Simulation summary

At the DFT-PBEsol level, Ga₂IrLi [Fm3̄m] shows a formation enthalpy of -0.50 eV atom⁻¹.

According to DFT (r2SCAN), zinc-blende CSi (remark: doubtful: it includes the strain energy of another functional's geometry) has a formation enthalpy of -0.36 eV atom⁻¹. When it is measured, the formation enthalpy is -65 kJ/mol (cubic).

At the DFT-PBEsol level, Mg₇N₆Si [Ibam] (remark: doubtful: it includes the strain energy of another functional's geometry) shows a formation enthalpy of -0.90 eV atom⁻¹.

At the DFT (LDA) level, CdO₃S₃Zn₅ [P3m1] shows a formation enthalpy of -1.10 eV atom⁻¹.